A Ga atom (bonded to 4 O; 3.92 Å from the defect) at an O vacancy holding one H (charge -1; as H on metal; the missing O was bonded to 1 In, 1 Ga and 2 Zn; nearest metals Ga at 1.9 Å, Zn at 2.0 Å, In at 2.2 Å, Zn at 2.7 Å and Ga at 3.5 Å) in low-density non-crystalline InGaZnO₄ (mass density 5.53 g/cm³) was studied in LAK on r2SCAN geometries (remark: such values missed their lab check; a learned potential made the glass; it may ionize in a larger cell; metals trap two of the electrons, and in HSE06 such forms are almost never as stable as charge +1), where its gallium-71 quadrupolar coupling C_Q equals 10.9 MHz.